Simulation summary

Compound & Symmetry & Theory & Result \\
\hline
TlAgCdCl6 & P-31c & r2SCAN+rVV10 & principal EFG component V$_{zz}$ at the Tl site 1.86 ×10²¹ V/m²; EFG asymmetry parameter η at the Tl site 0.00; principal EFG component V$_{zz}$ at the Ag site -1.03 ×10²¹ V/m²; EFG asymmetry parameter η at the Ag site 0.00; principal EFG component V$_{zz}$ at the Cd site 0.72 ×10²¹ V/m²; EFG asymmetry parameter η at the Cd site 0.00 \\
orthorhombic Ag10 Ca1 In2 & Fmmm & r2SCAN & principal EFG component V$_{zz}$ at the Ca site -0.11 ×10²¹ V/m²; EFG asymmetry parameter η at the Ca site 0.80; Ca NQCC (absolute value) 0.107 MHz; highest Ca NQR frequency 0.021 MHz; principal EFG component V$_{zz}$ at the In site -4.87 ×10²¹ V/m²; EFG asymmetry parameter η at the In site 0.37 \\